Q: What does DFT-PBEsol give for cubic OsCeNaH6 (F-43m) (8 GPa)?
A: The lowest optical phonon at the zone centre (negative if imaginary) is 155.9 cm⁻¹.